{"compound": "hexagonal Rh₃MgB", "space_group": "P6₃/mmc, No. 194", "method": "r2SCAN", "wavelength (dip in reflectance) [nm]": 740, "reflectance (dip in reflectance) [%]": 56}
{"compound": "Zr2IrCu", "space_group": "Fm-3m", "method": "r2SCAN", "wavelength (dip in reflectance) [nm]": 460, "reflectance (dip in reflectance) [%]": 28}